DFT results

Ca2NbVO6 (space group P-1); r²SCAN+U; electron band mass 0.85 mₑ
AgOF₂ (space group C2); r²SCAN+rVV10; electron band mass 14.00 mₑ
SrYGa (space group Pnma); DFT (r2SCAN); electron band mass 0.32 mₑ
MnGaF₅ (space group C2/c); r²SCAN+U; electron band mass 0.52 mₑ
Na₂SrV₄O₁₂ (space group P4/nbm); DFT (r2SCAN); electron band mass 40.00 mₑ
paramontroseite vanadium dioxide (space group Pnma); r²SCAN+U; electron band mass 3.00 mₑ
K2ZrI6 (space group R-3); r²SCAN+rVV10; electron band mass 2.00 mₑ
CaWSbO₆ (space group C2/c); r²SCAN+U; electron band mass 3.20 mₑ